| compound | space group | theory | remark | result |
|---|---|---|---|---|
| A-type Pm₂O₃ | - | r2SCAN | 4f levels left out | dE_g/dP 12.1 meV/GPa; calculated change in band gap per unit volumetric strain -1.63 eV; calculated direct band gap deformation potential ∂Eg,dir/∂ln V -0.05 eV; bulk modulus (K) 134 GPa |
| Ba₃Yb₂O₅Te | P4/mmm | r2SCAN | - | dE_g/dP 64.8 meV/GPa; calculated change in band gap per unit volumetric strain -4.38 eV; calculated direct band gap deformation potential ∂Eg,dir/∂ln V -6.27 eV; normalized volume derivative of the magnetic moment, (V/M)(dM/dV) -0.09; bulk modulus (K) 67.7 GPa |